Calculated properties

Task: estimate the r2SCAN+rVV10 result for a Cl atom (in Cl3Si; bonded to Si; one of 2 alike) of reacted SiCl4 (split into Cl3Si (on O and Zn) and Cl (on Ga)) on pristine am-InGaZnO₄ surface (adsorbed at an areal density of 0.86/nm²) (remark: one small patch, and a learned potential made the glass; other products may be lower).
Answer: Cl-Si bond distance 2.01 angstrom and vertical position with respect to the top non-H surface atom prior to adsorption 0.7 angstrom

Q: What does PBEsol give for the band of the Si-O stretch of OH bonded to Hf and Si (mixed with the motion of the slab's own bonds; one mode per cell) at the reacting site after the step Hf-O-H* + ZrCl4 → Hf-O-ZrCl3* + HCl (earlier: HfCl4 binds at O-H and loses Cl as HCl, then H2O replaces the grafted group's Cl with OH, releasing HCl (three times)) on (101) surface of α-cristobalite SiO₂ with 4.9 Q³ silanols/nm² (simulation cell of 1.6 nm²) (remark: the product may have lower forms)?
A: The average length of the stretching bonds is 1.694 angstrom.

Q: What does HSE06 ΔSCF on r2SCAN geometries give for an oxygen-site vacancy in ZnO (charge +2, atom: O with 4 Zn at 1.90 to 2.01 Å, 3.2 Å from the defect) (remark: such values missed their lab check)?
A: The O 1s core-level binding energy shift from the defect-free crystal is 1.04 eV.

Task: estimate the ωB97M-V/C-PCM//B3LYP-D4 result for the reaction Si(OH)₃-SiH₃ + NH₂O⁻ (Si-Si cleavage, aqueous, Si cluster model) (3 extra explicit H2O, [etchant] = 1 M, associative pathway) (remark: this method missed its lab check; B3LYP-D4 and ωB97M-V disagree, so the saddle may be misplaced).
Answer: Gibbs free energy barrier at 25 °C (largest rise from the reactants or any preceding minimum) 42.5 kJ/mol and log10 of the per-bond transition state theory rate in s⁻¹ at 25 °C in 1 M etchant 5.3